With transition-state theory on r2SCAN+rVV10, we obtain for the reaction O-[C3H9Si]* + Mo(NMe2)4 → O-Mo(NMe2)3* + [C3H9Si]NMe2 (Mo(NMe2)4 = tetrakis(dimethylamido)molybdenum) at a full inhibitor layer of (dimethylamino)trimethylsilane (bound by SiMe3(NMe2) + H* → SiC3H9* + C2H7N; 2.7 per nm²), less one molecule per cell, on a-Al2O3 with a surface OH coverage of 7.2 per nm² (1.11 nm² cell, gas at 10 Pa) (remark: not checked against measurements; an unconfirmed saddle; one patch of a glass that a learned potential made; the separated products may be too high; the slab has a lower form; with estimated vibrations) a log10 of the net rate per site in s⁻¹, ignoring competing reactions (150 °C) of -18.6, a log10 of the net rate per site in s⁻¹, ignoring competing reactions (250 °C) of -16.0 and a log10 of the net rate per site in s⁻¹, ignoring competing reactions (350 °C) of -14.1.

Calculations on the reaction C2H6ClOSi* + H* → C2H7ClOSi at a full inhibitor layer of dichlorodimethylsilane (bound by SiMe2Cl2 + H* → SiC2H6Cl* + HCl; 2.8 per nm²) on a-SiO2 with a surface OH coverage of 4.1 per nm² (1.45 nm² cell) with transition-state theory on ωB97M-V//r2SCAN+rVV10 (remark: r2SCAN+rVV10 missed its lab check on layers' densities and losses; one patch of a glass that a learned potential made; the loss may only thin the layer; the slab has a lower form) yield a log10 of the net rate per site in s⁻¹, ignoring competing reactions (150 °C) of -10.7, a log10 of the net rate per site in s⁻¹, ignoring competing reactions (250 °C) of -5.8, a log10 of the net rate per site in s⁻¹, ignoring competing reactions (350 °C) of -2.8 and a log10 of the net rate per site in s⁻¹, ignoring competing reactions (450 °C) of -0.7.

Calculations on the reaction [C6H4N3]* + Ru(EtCp)2 → EtCp* + [C6H4N3]Ru(EtCp) (Ru(EtCp)2 = bis(ethylcyclopentadienyl)ruthenium) at a full inhibitor layer of benzotriazole (bound by benzotriazole + NH2* → C6H4N3* + NH3; 3.4 per nm²) on a-Si3N4 with 4.3 NH2/nm² and 4.3 NH/nm² (1.16 nm² cell, gas at 10 Pa) with transition-state theory on HSE06-D3(BJ)//r2SCAN+rVV10 (remark: not checked against measurements; from a constrained structure, not a true saddle; its edge-sharing tetrahedra may be unusually reactive; one patch of a glass that a learned potential made; the final products' energy is unknown; the slab has a lower form; with estimated vibrations) yield a log10 of the net rate per site in s⁻¹, ignoring competing reactions (150 °C) of -103.9, a log10 of the net rate per site in s⁻¹, ignoring competing reactions (250 °C) of -84.3 and a log10 of the net rate per site in s⁻¹, ignoring competing reactions (350 °C) of -71.0.

Calculations on the reaction Mo(CO)6 → Mo(CO)5* + CO* at a full inhibitor layer of hexanethiol (bound by HexSH → C6H13S* + ½ H2; 6.1 per nm²) on clean W(110) (1.48 nm² cell, gas at 10 Pa) with transition-state theory on rev-vdW-DF2//r2SCAN+rVV10 (remark: not checked against measurements; from a constrained structure, not a true saddle; other bonds change too; the final products' energy is unknown; the inhibitors move aside, over an unknown barrier; the top may be a constrained point on the way into the layer; with estimated vibrations) yield a log10 of the net rate per site in s⁻¹, ignoring competing reactions (150 °C) of -38.6, a log10 of the net rate per site in s⁻¹, ignoring competing reactions (250 °C) of -31.8 and a log10 of the net rate per site in s⁻¹, ignoring competing reactions (350 °C) of -27.0.

With transition-state theory on r2SCAN+rVV10, we obtain for the reaction MoO2Br2 → MoO2Br* + Br* on amorphous HfO2 with 6.7 OH per nm² (1.19 nm² cell, gas at 10 Pa) (remark: this method missed its lab check on sticking probabilities; a lower path may exist; one patch of a glass that a learned potential made; other bonds change too; the product can fall back, so it assumes a further step that takes 1 s; the saddle may be that of another motion; with estimated vibrations) a log10 of the net rate per site in s⁻¹, ignoring competing reactions (150 °C) of -1.7, a log10 of the net rate per site in s⁻¹, ignoring competing reactions (250 °C) of -1.2, a log10 of the net rate per site in s⁻¹, ignoring competing reactions (350 °C) of -1.0 and a log10 of the net rate per site in s⁻¹, ignoring competing reactions (450 °C) of -1.8.

Calculations on the reaction Ru(EtCp)(NC4H4) → Ru(EtCp)* + NC4H4* (Ru(EtCp)(NC4H4) = (ethylcyclopentadienyl)(pyrrolyl)ruthenium) at a full inhibitor layer of butanethiol (bound by BuSH → C4H9S* + ½ H2; 5.7 per nm²), less one molecule per cell, on clean Ru(0001) (1.57 nm² cell, gas at 10 Pa) with transition-state theory on r2SCAN+rVV10 (remark: not checked against measurements; an unconfirmed saddle; the inhibitors move aside, over an unknown barrier; the top may be a constrained point on the way into the layer; with estimated vibrations) yield a log10 of the net rate per site in s⁻¹, ignoring competing reactions (150 °C) of -25.7, a log10 of the net rate per site in s⁻¹, ignoring competing reactions (250 °C) of -21.0 and a log10 of the net rate per site in s⁻¹, ignoring competing reactions (350 °C) of -17.9.